1. monoclinic BaMg3Zn (No. 11): r2SCAN meta-GGA (remark: elastically unstable) mass density 3.24 g/cc
2. tetragonal Hf3Mn2Au (No. 123): r2SCAN meta-GGA mass density 12.8 g/cc
3. orthorhombic Ag2BAsS4 (No. 31): r2SCAN meta-GGA mass density 4.55 g/cc
4. orthorhombic KCuUSe3 (No. 63): r²SCAN+rVV10 mass density 6.14 g/cc